DFT results

Task: estimate the the study of adsorption in HSE06 (starting from r2SCAN's structures) result for the Cu4Th3P4O2(107) surface (I4/mmm, #139).
Answer: HSE06 adsorption energy of H -0.52 eV

Q: What does the study of adsorption in HSE06 (starting from r2SCAN's structures) give for the Cu2Pt3(0001) surface (R-3m, #166)?
A: The HSE06 adsorption energy of H is -0.40 eV, the energy of adsorption of CO from the Heyd–Scuseria–Ernzerhof (HSE06) functional is -1.233 eV and the HSE06 adsorption energy difference E_ads(H) − E_ads(CO) is 0.84 eV.

Task: estimate the the study of adsorption in HSE06 (starting from r2SCAN+rVV10's structures) result for the (010) surface of AlSbSe3 (Cmc21).
Answer: HSE06 adsorption energy of H 1.70 eV

Q: What does the study of adsorption in HSE06 (starting from r2SCAN's structures) give for the Ta2SrO4(010) surface (Pbcm, #57) (remark: at this coverage)?
A: The HSE06 adsorption energy of H is 0.16 eV.

Task: estimate the the study of adsorption in HSE06 (starting from r2SCAN's structures) result for the Zr4HfN4(001) surface (I4/m, #87).
Answer: HSE06 adsorption energy of H -0.648 eV

Q: What does the study of adsorption in HSE06 (starting from r2SCAN's structures) give for the (101) surface of Pd3Ge (I4/mcm)?
A: The HSE06 adsorption energy of H is -0.56 eV, the HSE06 adsorption energy of S is -0.639 eV and the HSE06 adsorption energy of H relative to that of S is 0.08 eV.

Task: estimate the the study of adsorption in HSE06 (starting from r2SCAN+rVV10's structures) result for the (11-20) surface of Bi3AsTe3S3 (R3m) (remark: at this coverage).
Answer: HSE06 adsorption energy of H 0.55 eV

Task: estimate the the study of adsorption in HSE06 (starting from r2SCAN+rVV10's structures) result for the (100) surface of BiRhSe (P213) (remark: at this coverage).
Answer: HSE06 adsorption energy of H -0.12 eV